## Ag2 Ba1 O4 Ti1 (No. 23)
r²SCAN results
mean Bader basin volume V_Bader of Ag: 18.6 Å^3
mean Bader basin volume V_Bader of Ba: 23.5 Å^3
mean Bader basin volume V_Bader of Ti: 8.2 Å^3
mean Bader basin volume V_Bader of O: 14.2 Å^3

## Rh1 Te4 Y5 (No. 139)
r²SCAN+rVV10 results
reflectance at a wavelength of 450 nm: 34 %
reflectance at a wavelength of 550 nm: 26 %
reflectance at a wavelength of 633 nm: 22 %
reflectance at a wavelength of 650 nm: 22 %

## AuGaSe2 (I-42m)
r²SCAN+rVV10 results
nearest-neighbour bond length d(Au–Se): 2.40 Å
nearest-neighbour bond length d(Ga–Se): 2.49 Å

## Fe4 Mo1 Ru1 (No. 216)
r²SCAN results
elastic constant C11: 285 GPa
elastic constant C12: 151 GPa
elastic constant C44: 106 GPa

## La4GeS3 (I4/mmm)
r²SCAN+rVV10 results
nearest-neighbour bond length d(La–Ge): 2.98 Å
nearest-neighbour bond length d(La–S): 2.98 Å

## Pt9 Sb1 Ti2 (No. 123)
r²SCAN results
ρλ product along the least favorable axis: 43.0 ×10⁻¹⁶ Ω m²

## Y2Cu4AlSi3 (P-4m2)
r²SCAN results
wavelength of the dip in reflectivity: 530 nm
dip reflectivity R_dip: 45 %

## La1 Pd6 Te2 (No. 107)
r²SCAN results
DOS at the Fermi level (SOC included): 0.40 per eV per atom